Calculated properties

According to HSE06+SOC, positive charge carriers (holes) in wurtz-kesterite Li$_{2}$ZnSnSe$_{4}$ has a thermoelectric power (TEP) at 600 K with doping of 1e+18 per cubic centimetre of 620 μV/K, a thermoelectric power (TEP) at 600 K with doping of 1e+19 per cubic centimetre of 423 μV/K, a thermoelectric power (TEP) at 600 K with doping of 1e+20 per cubic centimetre of 236 μV/K and a thermoelectric power (TEP) at 600 K with doping of 1e+21 per cubic centimetre of 81 μV/K. According to r2SCAN+SOC, electrons in PtGeSe (Pca21) (remark: The undoped crystal's own electrons and holes change the coefficient by 10 μV/K or more up to 10¹⁸ per cm³ at 600 K and up to 10¹⁹ at 900 K, and the second set's often at heavier doping and lower temperature too. Those values hang on the gap, and on giving electrons and holes the same relaxation time. r2SCAN usually makes a gap too narrow. HSE06 gives these bands a gap of 0.86 eV) has a thermoelectric power (TEP) at 600 K with doping of 1e+18 per cubic centimetre of -478 μV/K, a thermoelectric power (TEP) at 600 K with doping of 1e+19 per cubic centimetre of -298 μV/K, a thermoelectric power (TEP) at 600 K with doping of 1e+20 per cubic centimetre of -141 μV/K and a thermoelectric power (TEP) at 600 K with doping of 1e+21 per cubic centimetre of -66 μV/K. At the HSE06+SOC level, electrons in Bi3CuS5 (C2/m) shows a thermoelectric power (TEP) at 600 K with doping of 1e+18 per cubic centimetre of -181 μV/K, a thermoelectric power (TEP) at 600 K with doping of 1e+19 per cubic centimetre of -303 μV/K, a thermoelectric power (TEP) at 600 K with doping of 1e+20 per cubic centimetre of -124 μV/K and a thermoelectric power (TEP) at 600 K with doping of 1e+21 per cubic centimetre of -34 μV/K. At the r2SCAN+SOC level, mobile electrons in monoclinic C2H4AgN5O5 (No. 9) (remark: The electrons are so heavy that they may hop rather than move in bands, which the calculation assumes) shows a thermoelectric power (TEP) at 600 K with doping of 1e+18 per cubic centimetre of -821 μV/K, a thermoelectric power (TEP) at 600 K with doping of 1e+19 per cubic centimetre of -623 μV/K, a thermoelectric power (TEP) at 600 K with doping of 1e+20 per cubic centimetre of -424 μV/K and a thermoelectric power (TEP) at 600 K with doping of 1e+21 per cubic centimetre of -225 μV/K. At the r2SCAN+SOC level, electrons in Rb3Sc(OH)6 (R-3c) shows a thermoelectric power (TEP) at 600 K with doping of 1e+18 per cubic centimetre of -501 μV/K, a thermoelectric power (TEP) at 600 K with doping of 1e+19 per cubic centimetre of -306 μV/K and a thermoelectric power (TEP) at 600 K with doping of 1e+20 per cubic centimetre of -130 μV/K. At the HSE06+SOC level, positive charge carriers (holes) in magnesium tetraboride (Pnma, No. 62) shows a thermoelectric power (TEP) at 600 K with doping of 1e+18 per cubic centimetre of 440 μV/K, a thermoelectric power (TEP) at 600 K with doping of 1e+19 per cubic centimetre of 252 μV/K and a thermoelectric power (TEP) at 600 K with doping of 1e+20 per cubic centimetre of 92 μV/K. According to HSE06+SOC, holes in K2PdC2 (P-3m1) has a thermoelectric power (TEP) at 600 K with doping of 1e+18 per cubic centimetre of 779 μV/K, a thermoelectric power (TEP) at 600 K with doping of 1e+19 per cubic centimetre of 581 μV/K, a thermoelectric power (TEP) at 600 K with doping of 1e+20 per cubic centimetre of 382 μV/K and a thermoelectric power (TEP) at 600 K with doping of 1e+21 per cubic centimetre of 186 μV/K. According to HSE06+SOC, positive charge carriers (holes) in sulvanite-type copper tantalum telluride has a thermoelectric power (TEP) at 600 K with doping of 1e+18 per cubic centimetre of 547 μV/K, a thermoelectric power (TEP) at 600 K with doping of 1e+19 per cubic centimetre of 351 μV/K, a thermoelectric power (TEP) at 600 K with doping of 1e+20 per cubic centimetre of 173 μV/K and a thermoelectric power (TEP) at 600 K with doping of 1e+21 per cubic centimetre of 67 μV/K.